Q: What does DFT-r2SCAN give for a Si dangling bond (backed by three N) near the interface of Si3N4 on the polar faces of Al0.25Ga0.75N (1.0 Å into the amorphous Si3N4 from interface 2, the N face, (000-1), of Al0.25Ga0.75N against Si3N4, total charge 0, reaction: Si-H + HCl → Si-Cl + H2) (remark: one path at one site in one model; not checked against measurements)?
A: The initial-state energy relative to the isolated neutral passivated site and gas-phase HCl is 1.42 eV, the transition-state energy relative to the isolated neutral passivated site and gas-phase HCl is 2.05 eV, the EFS relative to isolated neutral passivated site + HCl(g) is 1.34 eV and the asymptotic reaction energy (separated reactants to separated products) is 0.05 eV.